Task: estimate the r²SCAN result for AlPtMn2 [Pmmn, #59].
Answer: density 9.59 g/cm³, energy above competing phases -15 meV/atom, cohesive energy 4.58 eV/atom and states at Fermi level 0.39 per eV per atom

Q: What does r²SCAN+rVV10 give for NiZnLa2S6 [Pc, #7]?
A: The net magnetic moment is 0.05 μB/atom.